First-principles data

* the gas-phase insertion WH2Cp2 + GeH2 → WH(GeH3)Cp2: PBE0-D3(BJ)//ωB97X-D3(BJ) (remark: the same calculation in ωB97M-V missed its lab check on activation energies) activation enthalpy at 298 K (from separated reactants, singlet path) -57.3 kJ/mol
* the gas-phase protolysis BBr2I + HI → BBrI2 + HBr: CCSD(T)//ωB97X-D3(BJ) (remark: the same calculation in ωB97M-V missed its lab check on activation energies; its basis overbinds saddles with such heavy atoms, so the barrier is probably too low) activation enthalpy at 298 K (from separated reactants, singlet path) 85.9 kJ/mol
* insertion channel of the gas-phase SiCl$_{2}$ + Ti(CH$_{3}$)Cl$_{3}$ reaction leading to Ti(SiCl$_{2}$CH$_{3}$)Cl$_{3}$: PW6B95-D3(BJ)//ωB97X-D3(BJ) (remark: the same calculation in ωB97M-V missed its lab check on activation energies) activation enthalpy at 298 K (from separated reactants, singlet path) -4.1 kJ/mol
* the gas-phase protolysis WOCl4 + HN(CH3)2 → WO(N(CH3)2)Cl3 + HCl: PBE0-D3(BJ)//ωB97X-D3(BJ) (remark: the same calculation in ωB97M-V missed its lab check on activation energies) activation enthalpy at 298 K (from separated reactants, singlet path) 19.7 kJ/mol
* the gas-phase silylation SiBr4 + SiHCl3 → SiBr3SiCl3 + HBr: CCSD(T)//ωB97X-D3(BJ) (remark: not checked against measurements; its basis overbinds saddles with such heavy atoms, so the barrier is probably too low) activation enthalpy at 298 K (from separated reactants, singlet path) 286.0 kJ/mol
* the gas-phase protolysis SiH2I2 + CH3CH2OH → SiH2IOCH2CH3 + HI: r2SCAN-D4//ωB97X-D3(BJ) (remark: the same calculation in ωB97M-V missed its lab check on activation energies) activation enthalpy at 298 K (from separated reactants, singlet path) 12.6 kJ/mol
* gas-phase insertion TiCpCl3 + SiF2 → Ti(SiClF2)CpCl2: ωB97M-V//ωB97X-D3(BJ) (remark: this method missed its lab check on activation energies) activation enthalpy at 298 K (from separated reactants, singlet path) 2.7 kJ/mol
* gas-phase protolysis Rh(EtCp)(cod) + HCl → Rh(cod)Cl + EtCpH, EtCpH: 1-ethylcyclopentadiene, cod: 1,5-cyclooctadiene: PBE0-D3(BJ)//ωB97X-D3(BJ) (remark: the same calculation in ωB97M-V missed its lab check on activation energies; the saddle lies below the separated products) activation enthalpy at 298 K (from separated reactants, singlet path) 56.8 kJ/mol
* gas-phase abstraction MoH2(EtCp)2 + OH → MoH2(cyclo[C(CHCH3)CHCHCHCH])(EtCp) + H2O: ωB97M-V//ωB97X-D3(BJ) (remark: this method missed its lab check on activation energies) activation enthalpy at 298 K (from separated reactants, doublet path) -39.1 kJ/mol
* the gas-phase protolysis Al(C2H5)(OH)2 + H2O → Al(OH)3 + C2H6: CCSD(T)//ωB97X-D3(BJ) (remark: the same calculation in ωB97M-V missed its lab check on activation energies) activation enthalpy at 298 K (from separated reactants, singlet path) -2.4 kJ/mol
* gas-phase reaction NiI2 + NH3 → NiI(NH2) + HI: CCSD(T)//PBE0-D3(BJ) (remark: not checked against measurements; the saddle lies below the separated products; the program warned about an electronic state; the barrier from the reactants' complex may be much higher) activation enthalpy at 298 K (one step, from separated reactants) 80.0 kJ/mol
* the gas-phase protolysis NbF2I3 + HI → NbFI4 + HF: ωB97M-V//ωB97X-D3(BJ) (remark: this method missed its lab check on activation energies) activation enthalpy at 298 K (from separated reactants, singlet path) 62.8 kJ/mol